Simulation summary

With rev-vdW-DF2, we obtain for the band of the rock of CH2 bonded to two C (mixed with the skeletal bend at Ir bonded to four C and two O; Ir-C stretch of CH bonded to two C and Ir; the 5th highest in wavenumber of 5 such; one mode per cell) at the reacting site after the step O-H* + Ir(EtCp)(cod) → O-Ir(cod)* + EtCpH (cod = 1,5-cyclooctadiene) on hydroxylated (101) face of α-cristobalite SiO2 with 4.9 OH nm⁻² present as single silanols (1.6 nm² cell) (remark: such values missed their lab check in r2SCAN+rVV10; the product may have lower forms; less sure, as it couples to atoms that were held) a harmonic wavenumber of 407 cm-1.